Calculated properties

We ran r²SCAN on an O atom (bonded to 2 In, 1 Ga and 1 Zn; 3.91 Å from the defect) at interstitial H (charge +1; as a hydroxyl; nearest metals In at 2.6 Å, Zn at 2.7 Å, In at 2.7 Å, Ga at 2.7 Å and In at 3.0 Å) in amorphous In-Ga-Zn oxide (In:Ga:Zn = 2:1:2) (remark: not checked against measurements; a learned potential made the glass; without the cell's charged background, about 0.2 eV higher per unit of positive charge; with the core hole its sign may differ) and found that its initial-state contribution to the O 1s binding energy shift from the average over O atoms in the defect-free film is -0.07 eV and its defect-induced initial-state shift in the O 1s binding energy of the same atom is 0.12 eV.
We ran r2SCAN molecular dynamics on a PKA on the O sublattice of GaInO₄Zn (layered, Ga/Zn-ordered structure, axes b < a < c, bonded to 3 In and 1 Zn, 182-atom cell at 0 K, kicked along [-0.74 1 -0.52], 51° from pointing at a bonded neighbour, on a line that passes 0.7 Å from the Ga atom 3.8 Å ahead) (remark: this method missed its lab check in oxides; may be off, as a trajectory didn't conserve energy well; may depend on the k-points and the cell's size) and found that its minimum recoil energy to leave any persistent lattice defect is 16.4 eV and its displacement threshold T_d for generating any Frenkel pair is 16.4 eV.
When a Si dangling bond (backed by three Si, a centre of the Pb family) near the interface of SiO₂/Si(001) (0.9 Å into the Si from interface 1, total charge 0, reaction: Si-Cl + H2O → Si-OH + HCl) is calculated with r2SCAN+rVV10 (remark: one path at one site in one model; the products have a lower arrangement; not checked against measurements), the back-reaction barrier, E_b,rev is 0.03 eV and the reaction energy ΔE_r (E_FS − E_IS) is 1.50 eV.
When interstitial cadmium (Cdᵢ) in CoSi₂ (Fm3̄m, #225) is calculated with RPBE on r2SCAN geometries (remark: not checked against measurements; it pushes an atom of Co off its site), the E_sol(Cd) vs. bulk Cd is 3.26 eV.
We ran r2SCAN+rVV10 on the short-circuited TaN(111)/wz-Al₀.₈₆Sc₀.₁₄N(0001)/TaN(111) heterostructure with each electrode terminated by its Ta plane (8 cation layers, ordered alloy whose minority cations form zigzag chains, rocksalt TaN pseudomorphic to the film, single ferroelectric domain, abrupt junctions) (remark: not checked against measurements; an electrode reconstructed) and found that its P_z(mid-film structure) − P_z(layered hexagonal) at zero field is 123.9 μC/cm2, its electric displacement field at the center of the film is 124.3 μC/cm2 and its out-of-plane lattice strain in the center of the film relative to bulk under the same in-plane strain is -0.1 %.
We ran r²SCAN on O vacancy with added H near the amorphous La₂O₃/amorphous SiO₂ interface (in the amorphous La₂O₃, 2.4 Å away from interface 1) (remark: one site in one model; not checked against measurements) and found that its binding energy of H relative to a free H atom (positive if bound), charge state +1 before and after binding is 3.43 eV and its binding energy of H relative to a free H atom (positive if bound), charge state 0 before and after binding is 3.32 eV.
When an O atom (bonded to 3 In at 2.12 to 2.19 Å) in amorphous In-Ga oxide (In:Ga = 3:1) (defect-free, quenched sample 5) is calculated with r²SCAN (remark: such values missed their lab check; a learned potential made the glass), the ¹⁷O C_Q is 3.02 MHz and the electric-field-gradient (EFG) asymmetry η is 0.87.
We ran HSE06 band edges on the r2SCAN+rVV10 line-up on a shorted capacitor of polar (Pca21) ZrO2 (001) between Mo(110) electrodes (8 cation planes thick, bcc Mo strained to fit the film, abrupt single-domain model, polarization counted from cubic fluorite, with 1/2 O removed for each outermost cation at its top interface, polarized away from the top interface) (remark: this method missed its lab check) and found that its n-type SBH (polarization away from the interface) is 1.75 eV, its electron SBH at the interface on the head side of the polarization vector is 1.82 eV, its p-type SBH (polarization away from the interface) is 3.80 eV and its p-type SBH (polarization into the interface) is 3.73 eV.